rhombohedral BeGeAs2 (R3m, rhombohedral), (11-20)-oriented surface, thickness t = 9.7 Å by RPBE (remark: doubtful: it includes the strain energy of another functional's geometry) → surface energy σ 0.58 J/m²
face-centered cubic Mg, (311)-oriented surface, thickness t = 5.4 Å by PBEsol → surface energy σ 0.80 J/m² [experiment: Mg (P63/mmc): mean surface energy 0.79 J/m²]
cubic SnS2 (Fd-3m, cubic), (001)-oriented surface, thickness t = 10.4 Å by PBEsol → surface energy σ 0.39 J/m²
tetragonal TaRuNiAl (P4mm, tetragonal), (110)-oriented surface, thickness t = 10.7 Å by PBEsol (remark: doubtful: it includes the strain energy of another functional's geometry) → surface energy σ 2.17 J/m²
tetragonal LaPtGe (I4_1md, tetragonal), (110)-oriented surface, thickness t = 6.1 Å by r2SCAN+rVV10 (remark: doubtful: it includes the strain energy of another functional's geometry) → surface energy σ 1.28 J/m²
rhombohedral FeNiSi4 (R-3m, rhombohedral), (11-20)-oriented surface, thickness t = 3.8 Å by LDA (remark: doubtful) → surface energy σ 1.87 J/m²
Li5Bi (R32), (10-10) surface, 9.1 Å film by PBE → surface energy σ 0.39 J/m²
tetragonal SrAu2As2 (P4/nmm, tetragonal), (100)-oriented surface, thickness t = 9.0 Å by PBE (remark: doubtful: it includes the strain energy of another functional's geometry) → surface energy σ 0.56 J/m²
monoclinic ZrTiO4 (P2_1, monoclinic), (001)-oriented surface, thickness t = 10.3 Å by PBE → surface energy σ 2.09 J/m²
BeZnSnGeP4 (I-4), (100) surface, 5.4 Å film by revPBE (remark: doubtful: it includes the strain energy of another functional's geometry) → surface energy σ 0.87 J/m²
hexagonal Pt2Si (P-62m, hexagonal), (10-10)-oriented surface, thickness t = 16.9 Å by PET-OMAD-S (machine-learned potential) → surface energy σ 1.77 J/m²
monoclinic NbVO5 (Cm, monoclinic), (010)-oriented surface, thickness t = 9.3 Å by PET-OMat-S+D3(BJ) (machine-learned potential) → surface energy σ 0.78 J/m²
rock-salt SiC (Fm-3m), (001) surface, 16.2 Å film by PW91 (remark: doubtful: it includes the strain energy of another functional's geometry) → surface energy σ 1.25 J/m² [experiment: SiC (phase not stated): mean surface energy 2.8 J/m² (ceramic)]
monoclinic Hf4ZrC5 (C2/m, monoclinic), (110)-oriented surface, thickness t = 6.2 Å by r²SCAN (remark: doubtful: it includes the strain energy of another functional's geometry) → surface energy σ 3.76 J/m²
hexagonal MnNbC2 (P6_3/mmc, hexagonal), (10-10)-oriented surface, thickness t = 12.2 Å by PBE (remark: doubtful: it includes the strain energy of another functional's geometry) → surface energy σ 2.03 J/m²
orthorhombic ZrTiSi2 (Pmc2_1, orthorhombic), (010)-oriented surface, thickness t = 10.3 Å by PW91 (remark: doubtful: it includes the strain energy of another functional's geometry) → surface energy σ 2.22 J/m²
hcp Sr (P63/mmc), (10-10) surface, 14.5 Å film by LDA (VWN) (remark: doubtful: it includes the strain energy of another functional's geometry) → surface energy σ 0.39 J/m²
tetragonal rutile SnO2, (100)-oriented surface, thickness t = 4.8 Å by r²SCAN (remark: doubtful: it includes the strain energy of another functional's geometry) → surface energy σ 1.51 J/m²
monoclinic PdNiSi2 (P2_1, monoclinic), (100)-oriented surface, thickness t = 13.6 Å by PBE → surface energy σ 0.82 J/m²
monoclinic Ru2GaP (P2_1, monoclinic), (100)-oriented surface, thickness t = 9.5 Å by PET-OMAD-S (machine-learned potential) → surface energy σ 2.22 J/m²
chalcopyrite AgGaSe2, (110)-oriented surface, thickness t = 4.3 Å by AM05 (remark: doubtful: it includes the strain energy of another functional's geometry) → surface energy σ 0.26 J/m²
thenardite (Na2SO4) (Fddd), (010) surface, 9.5 Å film by LDA → surface energy σ 0.53 J/m²
monoclinic GeSi4C (Cm, monoclinic), (010)-oriented surface, thickness t = 3.6 Å by PBE → surface energy σ 0.91 J/m²
D019 Ti3Sn (P6_3/mmc, hexagonal), (0001)-oriented surface, thickness t = 4.7 Å by LDA (remark: doubtful: it includes the strain energy of another functional's geometry) → surface energy σ 1.78 J/m²
hexagonal ReFe3 (P6_3/mmc, hexagonal), (10-10)-oriented surface, thickness t = 8.7 Å by r²SCAN (remark: doubtful) → surface energy σ 3.66 J/m²
trigonal CoNi2Al3 (P-3m1, trigonal), (10-10)-oriented surface, thickness t = 14.0 Å by PBE (remark: doubtful: it includes the strain energy of another functional's geometry) → surface energy σ 1.96 J/m²
D019 Fe3Ga, (0001)-oriented surface, thickness t = 4.1 Å by PW91 (remark: doubtful: it includes the strain energy of another functional's geometry) → surface energy σ 1.91 J/m²
BaSrO4 (Pmn21), (100) surface, 5.1 Å film by PBEsol → surface energy σ 0.44 J/m²
orthorhombic TiNbO4 (Cmmm, orthorhombic), (010)-oriented surface, thickness t = 3.4 Å by r²SCAN (remark: doubtful: it includes the strain energy of another functional's geometry) → surface energy σ 1.12 J/m²
cuprostibite (Cu2Sb), (001)-oriented surface, thickness t = 18.5 Å by WC (remark: doubtful: it includes the strain energy of another functional's geometry) → surface energy σ 0.63 J/m²
rhombohedral MgAl (R-3m, rhombohedral), (11-20)-oriented surface, thickness t = 9.2 Å by r²SCAN → surface energy σ 0.74 J/m²
akimotoite (MgSiO3) (R-3, rhombohedral), (0001)-oriented surface, thickness t = 13.7 Å by SevenNet-l3i5 (machine-learned potential) → surface energy σ 0.98 J/m²